Computed values

## cubic Fe4 Nb1 Ti1 (F-43m), Co on the Fe site (Co(Fe)), site fraction 1/16
GGA-PBEsol results
density of states N(E) averaged over approximately E_F ± 0.4 eV: 1.310 states/eV per atom
near-E_F spin polarization: -9.63 %
total magnetic moment per cell: 11.9 Bohr magnetons
largest single-site spin moment (m_max): 1.060 Bohr magnetons

## rhombohedral Al4 C6 Hf2 Zr1 (R3m), Pb on the Al site (Pb(Al)) (site 3 of 4), site fraction 1/16
BEEF-vdW results
density of states N(E) averaged over approximately E_F ± 0.4 eV: 0.126 states/eV per atom